Formula; System; Method; Remark; Result
AlF3 adsorbed on Al/Ir-terminated IrAl(110); -; rev-vdW-DF2; this method missed its lab check on binding energies; "adsorption free energy in the harmonic approximation at 200 °C and 10 Pa -0.90 eV; adsorption free energy in the harmonic approximation at 300 °C and 10 Pa -0.64 eV; adsorption free energy in the harmonic approximation at 400 °C and 10 Pa -0.38 eV"
gas-phase reaction Al(CH3)3 + SiH(OSiH3)3 → AlH(CH3)2 + Si(CH3)(OSiH3)3; "second reactant: a molecular model of a hydride; surface modeled: silica"; ωB97X-D3(BJ); -; "new Al–H bond length in the first product 1.59 Å; MBO of the newly formed Al–H bond in product 1 0.94; first product's Hirshfeld charge on aluminum 0.55 e; r_Si–C (new bond in product 2) 1.84 Å; Mayer bond order (MBO) of the newly formed Si–C bond in the second product 1.22; reaction-site Si charge in product 2 (Hirshfeld partitioning) 0.57 e"